Computed values

Formula & Symmetry & Functional & Average Bader charge of C [e] & Average Bader charge of H [e] & Average Bader charge of O [e] & Average Bader charge of N [e] & Average Bader charge of S [e] \\
\hline
C7H7NO4S & P21/c & r2SCAN+rVV10 & -0.02 & 0.12 & -0.93 & 0.37 & 2.64 \\